Computed values

According to PET-OMAD-S (machine-learned potential), LaAlTe2 (Pm) has a bulk modulus of 48 GPa.
At the SevenNet-0 (machine-learned potential) level, YCo2Si (Cmcm) shows a bulk modulus of 146 GPa.
Measurements on AlAs (P63/mmc) find a bulk modulus of 73 GPa (NiAs type, high-pressure phase, extrapolated to zero pressure, EDXD). According to PET-OMAD-S (machine-learned potential), NiAs-type AlAs (P63/mmc) has a bulk modulus of 83 GPa.
According to PET-OMat-S (machine-learned potential), Zn2NaCsAs2 (P4mm, #99) has a bulk modulus of 23 GPa.
At the DFT-PBEsol level, GaAlSc2N4 (Pm, #6) (1 + 1 superlattice) shows a bulk modulus of 149 GPa.
At the PET-OMAD-S (machine-learned potential) level, AuAgCa4N2 (Amm2, #38) (1 + 1 superlattice) shows a bulk modulus of 56 GPa.
According to DFT-PBEsol, BiAlCsH (P3m1, #156) has a bulk modulus of 24 GPa.
According to SevenNet-0 (machine-learned potential), FeVNb (P4/mmm, #123) (1 + 1 superlattice) has a bulk modulus of 188 GPa.
According to PET-MAD-S 1.6 (machine-learned potential), Ga2InCuLa (Imm2, #44) has a bulk modulus of 68 GPa.
At the DFT-PBEsol level, Al4NiPt2Co (Pmmm, #47) shows a bulk modulus of 188 GPa.
At the DFT-PBEsol level, FeLaGe (P4/nmm, #129) shows a bulk modulus of 73 GPa.
At the MACE-MPA-0 (machine-learned potential) level, CoCu2 (Cmcm) shows a bulk modulus of 145 GPa.
At the SevenNet-0 (machine-learned potential) level, PtIr3Ba2 (R-3m, #166) shows a bulk modulus of 130 GPa.
At the PET-OMat-S (machine-learned potential) level, PdCoGe2 (Pmc21, #26) (1 + 1 superlattice) shows a bulk modulus of 137 GPa.
At the MACE-MPA-0 (machine-learned potential) level, Ni3Co2Fe3Mo2 (Pc, #7) (2 + 2 superlattice) shows a bulk modulus of 179 GPa.
According to SevenNet-l3i5 (machine-learned potential), InCuPt2 (I4/mmm, #139) has a bulk modulus of 168 GPa.
At the PET-MAD-S 1.6 (machine-learned potential) level, PtV2Nb2 (P2/c, #13) (2 + 2 superlattice) shows a bulk modulus of 170 GPa.
According to PET-OMat-S (machine-learned potential), NiFeTa3 (Cmmm, #65) (1 + 1 superlattice) has a bulk modulus of 183 GPa.
According to PET-OMat-S (machine-learned potential), GaAl2WTi2 (C2/m, #12) has a bulk modulus of 130 GPa.
According to PET-OMat-S (machine-learned potential), InCdSbSe (R3m, #160) has a bulk modulus of 37 GPa.
At the MACE-MPA-0 (machine-learned potential) level, In2ZnCu4Mn (P4/mmm, #123) (remark: doubtful: it relaxed to a cell whose proportions differ from the given one's by over 8%) shows a bulk modulus of 104 GPa.
As measured, InP (cubic, F-43m) has a bulk modulus of 71 GPa. According to MACE-MPA-0+D3(BJ) (machine-learned potential), WZ InP has a bulk modulus of 68 GPa.
According to MACE-MPA-0 (machine-learned potential), BiPd2Rh2La2SbAs2 (P21/m, #11) (2 + 2 superlattice) has a bulk modulus of 97 GPa.
At the PET-MAD-S 1.6 (machine-learned potential) level, RuTa5 (Cmmm, #65) shows a bulk modulus of 163 GPa.